DFT results

According to Boltzmann equation in r²SCAN+rVV10, BiAsTe3 (space group R3m, rhombohedral) (remark: relaxed again to a volume 9% larger than its try's) has a mean relative phonon linewidth at 300 K (dispersion-corrected r2SCAN) of 11.8 %.